Computed values

A neutral missing Sc atom in SnScO2 [R-3m] (28-atom cell) was studied in HSE06 hybrid DFT, where its DOS within ~0.4 eV of E_F equals 0.131 states/eV per atom.
Within r2SCAN meta-GGA, substitutional Co on the Cr site in Pd6MnCr [P4/mmm] (1 in 4) is found to have a DOS within ~0.4 eV of E_F of 1.019 states/eV per atom, a spin polarization near the Fermi level of 8.67 %, a net spin magnetisation per cell of 33.75 μB and a largest local spin magnetic moment μ_spin of 4.304 μB.
InIr2W [P4/mmm] was studied in DFT-LDA, where its DOS within ~0.4 eV of E_F equals 0.482 states/eV per atom.
A neutral Te-on-S antisite (site 3 of 7) in Ta2W2S7Te [P3m1] (36-atom cell) was studied in HSE06+D3(BJ), where its DOS within ~0.4 eV of E_F equals 0.379 states/eV per atom.